formula & symmetry & case & method & result \\
\hline
titanium disulfide & C2/m, #12 & - & OFR2 & density of states within about 0.4 eV of the Fermi level 0.194 states/eV per atom \\
cerium disilicide & I4$_{1}$/amd, #141 & using the PuSi$_{2}$ cell parameters & DFT (PBEsol) & density of states within about 0.2 eV of the Fermi level 1.444 states/eV per atom \\